Simulation summary

According to r2SCAN+rVV10, the ligand transfer F* + AlCl(CH3)2 → Cl* + AlF(CH3)2, which hands Cl to a top Zr atom (originally bonded to 5 F and 3 O; already with 1 Cl in place of as many F) on fluorinated m-ZrO2(-111) with 18.0 F/nm² (A = 1.33 nm² per surface cell) (remark: not checked against measurements; the starting surface has a lower form; the surface is metastable, as it has a lower form) has an energy of the most strongly bound state found relative to the separated reactants of -1.86 eV.
At the HSE06-D3(BJ)//r2SCAN+rVV10 level, the ligand transfer F* + AlCl(CH3)2 → Cl* + AlF(CH3)2, which hands Cl to a top Sc atom (originally bonded to 5 F; already with 1 Cl in place of as many F) on ScF3(100) at its fivefold site (A = 1.62 nm² per surface cell) (remark: not checked against measurements) shows an energy of the most strongly bound state found relative to the separated reactants of -2.42 eV.
According to RPBE//r2SCAN+rVV10, the ligand transfer F* + Sn(acac)2 → acac* + SnF(acac), which hands acac to a top Al atom (originally bonded to 5 F) on amorphous AlF3 (A = 1.39 nm² per surface cell) (remark: not checked against measurements; one site of one small amorphous model) has an energy of the most strongly bound state found relative to the separated reactants of -1.32 eV and an E(separated products) − E(most strongly bound state found) of 0.95 eV.
According to HSE06-D3(BJ)//r2SCAN+rVV10, the ligand transfer F* + SnCl4 → Cl* + SnFCl3, which hands Cl to a top Hf atom (originally bonded to 5 F and 3 O) on fluorinated m-HfO2(-111) with 18.3 F/nm² (A = 1.31 nm² per surface cell) (remark: not checked against measurements; the starting site has a lower form; the surface is metastable, as it has a lower form) has an energy of the most strongly bound state found relative to the separated reactants of -0.86 eV and an E(separated products) − E(most strongly bound state found) of 1.56 eV.